- Te in P4/mmm: PBEsol electronic DOS in a window of about ±0.4 eV centered on the Fermi energy 0.577 states/eV per atom
- GaInTe2 in Pm: PBEsol+D3(BJ) electronic DOS in a window of about ±0.4 eV centered on the Fermi energy 0.407 states/eV per atom
- WTiSe4, sheet: PBEsol electronic DOS in a window of about ±0.4 eV centered on the Fermi energy 0.550 states/eV per atom
- C14 Al2Zr in P63/mmc: LDA electronic DOS in a window of about ±0.4 eV centered on the Fermi energy 0.385 states/eV per atom
- WTi in Pm-3m, neutral W on the Ti site (W_Ti), supercell of 32 atoms: PBEsol electronic DOS in a window of about ±0.4 eV centered on the Fermi energy 1.356 states/eV per atom
- Ti2PBr in P-6m2, Se substituting for Br (Se_Br), with 25% selenium and +2% equibiaxial strain parallel to (0001) in the ordered crystal's frame: r²SCAN electronic DOS in a window of about ±0.4 eV centered on the Fermi energy 0.832 states/eV per atom
- Sn2SiGe7 in Cm, neutral Sn vacancy defect (Vac_Sn) (next to 3 Ge and 1 Si), supercell of 30 atoms: r²SCAN electronic DOS in a window of about ±0.4 eV centered on the Fermi energy 0.210 states/eV per atom
- AuCu3-type Pt3Y, Ni substituting for Pt (Ni_Pt), 1 out of 24: PBEsol (remark: doubtful) electronic DOS in a window of about ±0.4 eV centered on the Fermi energy 0.627 states/eV per atom
- Co3Sr2BaO6 in C2: LDA (remark: doubtful) electronic DOS in a window of about ±0.4 eV centered on the Fermi energy 0.665 states/eV per atom, DOS spin polarization near EF -58.66 %
- Al2Ta3Zr3C4 in P-3m1, neutral Al vacancy defect (Vac_Al), supercell of 36 atoms: PBEsol electronic DOS in a window of about ±0.4 eV centered on the Fermi energy 0.431 states/eV per atom
- Al6NiCoRu4 in Cmmm, neutral Al vacancy defect (Vac_Al) (8-fold site), supercell of 36 atoms: PBEsol (remark: doubtful) electronic DOS in a window of about ±0.4 eV centered on the Fermi energy 0.644 states/eV per atom, DOS spin polarization near EF -17.61 %
- Ti4Ge3Si5 in C2, Sb substituting for Ge (Sb_Ge) (site 2 of 3), 1 out of 9: r²SCAN electronic DOS in a window of about ±0.4 eV centered on the Fermi energy 0.325 states/eV per atom
- In3Au2Pd in Cmmm, Ag substituting for Pd (Ag_Pd), 1 out of 6: PBEsol electronic DOS in a window of about ±0.4 eV centered on the Fermi energy 0.350 states/eV per atom
- bcc Fe, neutral monovacancy (Vac_Fe), supercell of 32 atoms: PBEsol electronic DOS in a window of about ±0.4 eV centered on the Fermi energy 1.008 states/eV per atom, DOS spin polarization near EF 28.07 %, total magnetization of the cell 64.97 μ_B, largest on-site spin moment 2.257 μ_B
- bcc Cr: WC (remark: doubtful) electronic DOS in a window of about ±0.4 eV centered on the Fermi energy 0.734 states/eV per atom
- WTiO4 in Pmmm: AM05 electronic DOS in a window of about ±0.4 eV centered on the Fermi energy 0.466 states/eV per atom
- MoTaN in P4/nmm, C substituting for N (C_N), 1 out of 8: LDA electronic DOS in a window of about ±0.4 eV centered on the Fermi energy 0.283 states/eV per atom
- Pd2Pt2GeSi3 in Pm: PBEsol electronic DOS in a window of about ±0.4 eV centered on the Fermi energy 0.266 states/eV per atom
- hcp Sc in P63/mmc: r²SCAN electronic DOS in a window of about ±0.4 eV centered on the Fermi energy 1.688 states/eV per atom
- WSiC2 in P63mc: rSCAN electronic DOS in a window of about ±0.4 eV centered on the Fermi energy 0.361 states/eV per atom
- WNbSe4 in P-6m2, neutral W on the Se site (W_Se) (next to 3 Nb), supercell of 24 atoms: LDA electronic DOS in a window of about ±0.4 eV centered on the Fermi energy 0.230 states/eV per atom
- LiBC5 in Amm2, neutral B on the C site (B_C) (site 1 of 3), supercell of 28 atoms: WC electronic DOS in a window of about ±0.4 eV centered on the Fermi energy 0.074 states/eV per atom
- Al2In2N3P in Pmm2, Mg substituting for Al (Mg_Al) (next to 2 N), 1 out of 8: PBEsol electronic DOS in a window of about ±0.4 eV centered on the Fermi energy 0.099 states/eV per atom
- Zr2CN in R-3m, Hf substituting for Zr, 7.14% Hf: PBE electronic DOS in a window of about ±0.4 eV centered on the Fermi energy 0.253 states/eV per atom